## hexagonal Ti6Si2B (P-62m)
r²SCAN results
formation energy: -0.70 eV/atom

## orthorhombic Sr2Bi2O5 (Pnma)
r²SCAN results
formation energy: -2.13 eV/atom

## CaGa(HPO4)(PO4)·2H2O (P21)
r2SCAN+rVV10 results
formation energy: -2.04 eV/atom

## triclinic NiGa7Si8O28 (P1)
r²SCAN results
formation energy: -2.48 eV/atom